Simulation summary

| Compound | Symmetry | System | Method | Remark | Result |
|---|---|---|---|---|---|
| Pt14Te25 | P3 | (0001) surface, slab: large | BEEF-vdW, on RPBE's structures | relaxed again to a c axis 9% longer than its try's | adsorption energy of OH by BEEF-vdW 0.55 eV; adsorption energy of OOH by BEEF-vdW 3.52 eV; adsorption energy of OH less that of OOH by BEEF-vdW -2.97 eV |
| zirconium technetium germanide ZrTc4Ge2 | C2/m | - | r²SCAN | - | net magnetic moment 0.00 μB per atom |
| lithium calcium aluminum nitride LiCaAlN2 | P2_1/c | - | DD-r2SCANH | - | calculated band gap 4.76 eV |
| calcium lead sulfide Ca3Pb4S7 | C2/m | - | r2SCAN+rVV10 | - | net magnetic moment 0.00 μB per atom |